Computed values

With HSE06 on r2SCAN geometries, we obtain for an O atom (bonded to 3 Ga and 1 Zn; to 3 Ga without the defect; 3.33 Å from the defect) at an O vacancy (charge +2; the missing O was bonded to 1 In, 1 Ga and 1 Zn; nearest metals Zn at 1.7 Å, Ga at 2.0 Å, In at 2.3 Å, Ga at 2.6 Å and Ga at 2.8 Å) in amorphous mixed oxide of indium, gallium and zinc in the atomic proportions 1:3:2 (remark: such values missed their lab check; a learned potential made the glass; the sign means little, as η is near 1) a ¹⁷O NMR quadrupolar coupling parameter C_Q of 3.18 MHz.